Calculated properties

β-Si<sub>3</sub>N<sub>4</sub>(0001) with 6.0 NH<sub>2</sub>/nm² and 6.0 NH/nm², band of the antisymmetric Si-N stretch of NH bonded to two Si (mixed with the rock of NH2 bonded to Si; one mode per cell) at the reacting site after the step N-H* + Hf(NEtMe)4 → N-Hf(NEtMe)3* + HNEtMe, slab model with a cell area of 1.5 nm²
functional: r²SCAN+rVV10
remark: such values missed their lab check in r2SCAN+rVV10; the product may have lower forms
ν̃_harm: 930 cm^-1

Ru_Ta substitutional defect in amorphous TaN, mean of the per-site values
functional: r²SCAN
remark: not checked against measurements; a learned potential made the glass; some hops don't start from their lowest state; sites were chosen for an easy hop of the host's atom
activation barrier for a jump into an adjacent vacant Ta site: 0.60 eV

dissociative (e,2e) reaction of gas-phase GeBrI leading to neutral GeBr and the I⁺ ion
functional: PBE0-D3(BJ)//ωB97X-D3(BJ)
remark: not checked against measurements
thermochemical threshold E<sub>th</sub>(0 K): 13.16 eV

F at the Σ9 (221)[1-10] symmetric tilt grain boundary in bcc Mo, substituting for Mo 1.8 Å from the boundary plane, one solute atom per 0.89 nm²
functional: r²SCAN
remark: this method missed its lab check
energy change on moving the solute from a substitutional site in bulk Mo to the segregation site: -2.75 eV

free-standing InSe monolayer with Cl at the Se site
functional: HSE
remark: a carrier spreads over the cell; such sites, shapes and spins missed their lab check
total spin magnetization for charge state 0: 1 μB
minimum Cl–In distance for defect charge 0: 2.72 Å
Bader charge of the Cl atom in charge state 0: -0.67 e

alpha-quartz SiO<sub>2</sub> [P3<sub>2</sub>21, no. 154], P-for-O substitution (PO), M<sub>tot</sub> = 0 μ_B at q = +5, M<sub>tot</sub> = 1 μ_B at q = +4
functional: DD-r²SCAN
remark: it has rearranged away from the named sites; an unsure charge correction
transition level (5+/4+) above E<sub>v</sub>: 2.72 eV
transition level (5+/4+) below E<sub>c</sub>: 7.86 eV

gas-phase reaction SnH3(OEt) → SnH4 + MeCHO
functional: transition-state theory on CCSD(T)//PBE0-D3(BJ)
remark: not checked against measurements
log10 of the HPL rate constant k∞ in s⁻¹ at 200 °C: -11.2
log10 of the HPL rate constant k∞ in s⁻¹ at 300 °C: -6.9
log10 of the HPL rate constant k∞ in s⁻¹ at 400 °C: -3.9

anatase-type TiO<sub>2</sub>, film orientation: (001), biaxial strain: +2%, SG: I41/amd
functional: r²SCAN+rVV10
remark: not checked against measurements
O-projected weight of the valence band edge: 0.97
CBM Ti fraction: 0.98